Simulation summary

Crystal & Symmetry & Case & Method & Bond length N-O (at the defect) [Å] \\
\hline
ordered Hf0.5Zr0.5O2 & No. 7 & complex of Zr-site Y and O-site N, orthorhombic (polar), (001) planes occupied alternately by Hf and Zr, defect charge 0, O site with CN = 3, C1 local symmetry & HSE06 at r2SCAN's lattice & 1.508 \\